{"compound": "rhombohedral MgIn6Ga8", "space_group": "R-3", "method": "r²SCAN", "interband ε2 (0.5 eV)": 251, "interband ε2 (0.75 eV)": 125, "interband ε2 (1 eV)": 86, "interband ε2 (1.25 eV)": 70, "interband ε2 (1.5 eV)": 53, "interband ε2 (2 eV)": 26}
{"compound": "cubic Y4ON3", "space_group": "Pm-3m", "method": "r²SCAN", "interband ε2 (0.5 eV)": 17, "interband ε2 (0.75 eV)": 3.4, "interband ε2 (1 eV)": 1.3, "interband ε2 (1.25 eV)": 0.57, "interband ε2 (1.5 eV)": 0.48, "interband ε2 (2 eV)": 0.24}
{"compound": "cubic CaYAuSn", "space_group": "F-43m", "method": "r²SCAN", "interband ε2 (0.5 eV)": 59, "interband ε2 (0.75 eV)": 22, "interband ε2 (1 eV)": 33, "interband ε2 (1.25 eV)": 32, "interband ε2 (1.5 eV)": 16, "interband ε2 (2 eV)": 18}
{"compound": "NiRhO2", "space_group": "R-3m", "method": "r²SCAN+U", "interband ε2 (0.5 eV)": 20, "interband ε2 (0.75 eV)": 22, "interband ε2 (1 eV)": 29, "interband ε2 (1.25 eV)": 23, "interband ε2 (1.5 eV)": 12, "interband ε2 (2 eV)": 6.5}
{"compound": "orthorhombic VNiRhIr", "space_group": "Pmmm", "method": "r²SCAN", "interband ε2 (3 eV)": 27, "interband ε2 (5 eV)": 7.0}
{"compound": "rhombohedral Mg3Pd2", "space_group": "R-3", "method": "r²SCAN", "interband ε2 (0.5 eV)": 96, "interband ε2 (0.75 eV)": 44, "interband ε2 (1 eV)": 25, "interband ε2 (1.25 eV)": 15, "interband ε2 (1.5 eV)": 13, "interband ε2 (2 eV)": 9.7}
{"compound": "orthorhombic YPd4Ge", "space_group": "Pmma", "method": "r²SCAN", "interband ε2 (0.5 eV)": 55, "interband ε2 (0.75 eV)": 41, "interband ε2 (1 eV)": 39, "interband ε2 (1.25 eV)": 35, "interband ε2 (1.5 eV)": 28, "interband ε2 (2 eV)": 22}
{"compound": "rhombohedral Rh3In4", "space_group": "R-3m", "method": "r²SCAN", "interband ε2 (0.5 eV)": 45, "interband ε2 (0.75 eV)": 26, "interband ε2 (1 eV)": 15, "interband ε2 (1.25 eV)": 26, "interband ε2 (1.5 eV)": 24, "interband ε2 (2 eV)": 14}
{"compound": "cubic Zr3Al2O", "space_group": "P4_132", "method": "r²SCAN", "interband ε2 (3 eV)": 18, "interband ε2 (5 eV)": 9.4}
{"compound": "cubic RhPtCuIn", "space_group": "F-43m", "method": "r²SCAN", "interband ε2 (0.5 eV)": 16, "interband ε2 (0.75 eV)": 22, "interband ε2 (1 eV)": 31, "interband ε2 (1.25 eV)": 29, "interband ε2 (1.5 eV)": 23, "interband ε2 (2 eV)": 18}
{"compound": "Sr2Ag4In5", "space_group": "Fmmm", "method": "r²SCAN", "interband ε2 (3 eV)": 8.5, "interband ε2 (5 eV)": 3.3}
{"compound": "orthorhombic EuSn", "space_group": "Cmcm", "method": "r²SCAN", "interband ε2 (0.5 eV)": 22, "interband ε2 (0.75 eV)": 14, "interband ε2 (1 eV)": 9.3, "interband ε2 (1.25 eV)": 7.5, "interband ε2 (1.5 eV)": 8.3, "interband ε2 (2 eV)": 12}
{"compound": "monoclinic Pd8Cu2Sn", "space_group": "C2/m", "method": "r²SCAN", "interband ε2 (0.5 eV)": 82, "interband ε2 (0.75 eV)": 62, "interband ε2 (1 eV)": 45, "interband ε2 (1.25 eV)": 34, "interband ε2 (1.5 eV)": 27, "interband ε2 (2 eV)": 19}
{"compound": "tetragonal Ca4AuSn3", "space_group": "P4/mmm", "method": "r²SCAN", "interband ε2 (0.5 eV)": 50, "interband ε2 (0.75 eV)": 26, "interband ε2 (1 eV)": 23, "interband ε2 (1.25 eV)": 19, "interband ε2 (1.5 eV)": 13, "interband ε2 (2 eV)": 10}
{"compound": "LaRhAu", "space_group": "Pmma", "method": "r²SCAN", "interband ε2 (3 eV)": 14, "interband ε2 (5 eV)": 7.3}
{"compound": "Y5AuGa4", "space_group": "P4/mmm", "method": "r²SCAN", "interband ε2 (0.5 eV)": 44, "interband ε2 (0.75 eV)": 38, "interband ε2 (1 eV)": 32, "interband ε2 (1.25 eV)": 42, "interband ε2 (1.5 eV)": 33, "interband ε2 (2 eV)": 25}
{"compound": "orthorhombic Ti5Nb5P6", "space_group": "Amm2", "method": "r²SCAN", "interband ε2 (3 eV)": 17, "interband ε2 (5 eV)": 11}
{"compound": "rhombohedral Rh2Te3", "space_group": "R-3c", "method": "r²SCAN", "interband ε2 (3 eV)": 19, "interband ε2 (5 eV)": 5.7}
{"compound": "orthorhombic Sc2AgSi3", "space_group": "Fmmm", "method": "r²SCAN", "interband ε2 (3 eV)": 14, "interband ε2 (5 eV)": 8.8}
{"compound": "tetragonal SrAg2Sb2", "space_group": "I4/mmm", "method": "r²SCAN+rVV10", "interband ε2 (0.5 eV)": 14, "interband ε2 (0.75 eV)": 15, "interband ε2 (1 eV)": 17, "interband ε2 (1.25 eV)": 17, "interband ε2 (1.5 eV)": 20, "interband ε2 (2 eV)": 9.7}
{"compound": "Ba2Ag4Sn3Ge", "space_group": "P-4m2", "method": "r²SCAN", "interband ε2 (0.5 eV)": 60, "interband ε2 (0.75 eV)": 33, "interband ε2 (1 eV)": 28, "interband ε2 (1.25 eV)": 16, "interband ε2 (1.5 eV)": 14, "interband ε2 (2 eV)": 7.5}
{"compound": "orthorhombic Mg5Au", "space_group": "Cmcm", "method": "r²SCAN", "interband ε2 (3 eV)": 4.1, "interband ε2 (5 eV)": 1.2}
{"compound": "Au5Sb4", "space_group": "I4/m", "method": "r²SCAN+rVV10", "interband ε2 (3 eV)": 12, "interband ε2 (5 eV)": 5.2}
{"compound": "tetragonal CaScAl2", "space_group": "P4/mmm", "method": "r²SCAN", "interband ε2 (0.5 eV)": 8.0, "interband ε2 (0.75 eV)": 16, "interband ε2 (1 eV)": 18, "interband ε2 (1.25 eV)": 17, "interband ε2 (1.5 eV)": 22, "interband ε2 (2 eV)": 25}